Formula  Space group  Functional  Result
Ag2CuSbSe4  I-4  DFT (r2SCAN)  width of the hyperbolic energy window 0.00 eV; CIELAB chroma C*ab 8; color coordinate L* 59; a* (CIE 1976 L*a*b*) 2; CIELAB yellow-blue coordinate b* -8; planar-surface αs 68 %
Hf4CO  R-3m  r²SCAN+rVV10  width of the hyperbolic energy window 0.00 eV; CIELAB chroma C*ab 2; color coordinate L* 74; a* (CIE 1976 L*a*b*) 1; CIELAB yellow-blue coordinate b* 2; minimum ħω_p over polarizations 3.48 eV
intermetallic Ti₅CuGa₃  #193  DFT (r2SCAN)  width of the hyperbolic energy window 0.00 eV; CIELAB chroma C*ab 3; color coordinate L* 73.4; a* (CIE 1976 L*a*b*) 3; CIELAB yellow-blue coordinate b* 1; minimum ħω_p over polarizations 1.51 eV
bismuth scandium telluride BiSc₃Te₂  #166  DFT (r2SCAN)  width of the hyperbolic energy window 0.00 eV; CIELAB chroma C*ab 8; color coordinate L* 61.3; a* (CIE 1976 L*a*b*) 6; CIELAB yellow-blue coordinate b* -6; minimum ħω_p over polarizations 2.80 eV
Ag2TeSe2  C2/m  r²SCAN+rVV10  width of the hyperbolic energy window 0.00 eV; CIELAB chroma C*ab 4; color coordinate L* 73.7; a* (CIE 1976 L*a*b*) -2; CIELAB yellow-blue coordinate b* -4; minimum ħω_p over polarizations 1.92 eV
intermetallic ZrNi₄Zn  #216  DFT (r2SCAN)  width of the hyperbolic energy window 0.00 eV; CIELAB chroma C*ab 9; color coordinate L* 79; a* (CIE 1976 L*a*b*) 7; CIELAB yellow-blue coordinate b* 5.9; minimum ħω_p over polarizations 2.99 eV
AlB2-type Al₂Th  -  DFT (r2SCAN)  width of the hyperbolic energy window 0.00 eV; CIELAB chroma C*ab 4; color coordinate L* 80.5; a* (CIE 1976 L*a*b*) 3; CIELAB yellow-blue coordinate b* -3; minimum ħω_p over polarizations 2.03 eV
ordered ErTe₀.₅Se₀.₅  #166  r²SCAN+rVV10  width of the hyperbolic energy window 0.89 eV; CIELAB chroma C*ab 26; color coordinate L* 73; a* (CIE 1976 L*a*b*) 1; CIELAB yellow-blue coordinate b* 25; minimum ħω_p over polarizations 2.12 eV
calcium nickel ruthenium boride CaNiRuB₂  #43  DFT (r2SCAN)  width of the hyperbolic energy window 0.00 eV; CIELAB chroma C*ab 2; color coordinate L* 76; a* (CIE 1976 L*a*b*) -1; CIELAB yellow-blue coordinate b* 2; minimum ħω_p over polarizations 2.03 eV
praseodymium silver silicide Pr₂AgSi₃  #44  DFT (r2SCAN)  width of the hyperbolic energy window 0.00 eV; CIELAB chroma C*ab 1; color coordinate L* 74; a* (CIE 1976 L*a*b*) 0.00; CIELAB yellow-blue coordinate b* 1; minimum ħω_p over polarizations 2.84 eV
calcium silver germanide Ca₃Ag₂Ge  #164  DFT (r2SCAN)  width of the hyperbolic energy window 0.00 eV; CIELAB chroma C*ab 6; color coordinate L* 77.6; a* (CIE 1976 L*a*b*) 2; CIELAB yellow-blue coordinate b* 6; minimum ħω_p over polarizations 3.15 eV
G-phase Al₁₂Mn  -  DFT (r2SCAN)  width of the hyperbolic energy window 0.00 eV; CIELAB chroma C*ab 1; color coordinate L* 89.4; a* (CIE 1976 L*a*b*) -1; CIELAB yellow-blue coordinate b* -1; minimum ħω_p over polarizations 4.44 eV
Ti2Zn3Al3  Pmmm  r²SCAN+rVV10  width of the hyperbolic energy window 0.00 eV; CIELAB chroma C*ab 4; color coordinate L* 77; a* (CIE 1976 L*a*b*) -2; CIELAB yellow-blue coordinate b* 4; minimum ħω_p over polarizations 4.70 eV
VTiGeC  #164  DFT (r2SCAN)  width of the hyperbolic energy window 0.00 eV; CIELAB chroma C*ab 3; color coordinate L* 74; a* (CIE 1976 L*a*b*) 3; CIELAB yellow-blue coordinate b* 0.0; minimum ħω_p over polarizations 2.89 eV
intermetallic Fe₃CoAl₄  #123  DFT (r2SCAN)  width of the hyperbolic energy window 0.00 eV; CIELAB chroma C*ab 5; color coordinate L* 77; a* (CIE 1976 L*a*b*) 1; CIELAB yellow-blue coordinate b* 5; minimum ħω_p over polarizations 2.74 eV
AlB2-type MgB2  P6/mmm  DFT (r2SCAN)  width of the hyperbolic energy window 0.00 eV; CIELAB chroma C*ab 20; color coordinate L* 78; a* (CIE 1976 L*a*b*) 6; CIELAB yellow-blue coordinate b* 18.7; minimum ħω_p over polarizations 6.74 eV